compound; case; method; remark; ΔE_ads, reactive, from the gas phase (exothermic < 0) [eV]
GeH₄ on chlorinated r-TiO₂(110) with terminal and bridging Cl densities of 2.6 and 2.6 nm⁻²; coverage 0.87 per nm², reacted: split into GeH2 (on Cl and O) and H2 (unbound), 2 Ge-H bonds opened and 1 H-H bond formed; rev-vdW-DF2//r²SCAN+rVV10; "not checked against measurements; depends on the slab's thickness; other products may be lower"; -0.68
SiH2(NHtBu)2 adsorbed on bare Pt(111); coverage 0.60 per nm², reacted: split into SiC8H20N2 (on Pt) and 2 × H (on Pt), 2 Si-H bonds opened; vdW-DF2; "the same calculation in r2SCAN+rVV10 missed its lab check; other products may be lower"; -2.61
SiH₂Cl₂ on GaN(0001) carrying F at a 3:4 ratio to the top Ga atoms; coverage 0.95 per nm², reacted: split into SiH2Cl (on F and Ga) and Cl (on Ga), 1 Si-Cl bond opened; r²SCAN+rVV10; "not checked against measurements; the slab has an unscreened polarization field; other products may be lower"; -1.96
CF₃/m-ZrO₂(-111) (clean surface); coverage 0.75 per nm², reacted: split into CF (on O) and 2 × F (on Zr), 2 C-F bonds opened; ωB97M-V//r²SCAN+rVV10; "not checked against measurements; other products may be lower"; -3.10
HCOOH adsorbed on bare wurtzite ZnO(10-10); coverage 0.75 per nm², reacted: split into CHO2 (on Zn) and H (on O), 1 O-H bond opened; HSE06-D3//r²SCAN+rVV10; other products may be lower; -2.33
acetylacetone (enol) adsorbed on β-Si3N4(10-10) with 4.5 NH2 and 4.5 NH per nm²; coverage 0.76 per nm², reacted: split into C5H7O2 (unbound) and H (on N), 1 O-H bond opened; RPBE-D3//r²SCAN+rVV10; "not checked against measurements; other products may be lower"; -1.05
Zr(NMe2)4 adsorbed on fluorinated rutile SnO2(110), with 4.7 terminal F and 4.7 bridging F per nm²; coverage 0.78 per nm², reacted: its Zr on 2 F, rearranged, and in the adsorbate 1 N-N bond formed; rev-vdW-DF2//r²SCAN+rVV10; "not checked against measurements; electrons probably enter the slab's conduction band, so it's sensitive to the cell and method; depends on the slab's thickness; other products may be lower"; -4.01
ClF₃ on NH-terminated θ-TaN(0001), a complete NH layer occupying the next N sites; coverage 1.12 per nm², reacted: split into F2Cl (unbound) and HF (with H from the surface, unbound), 1 Cl-F bond opened; vdW-DF2; "not checked against measurements; an idealized termination"; -4.61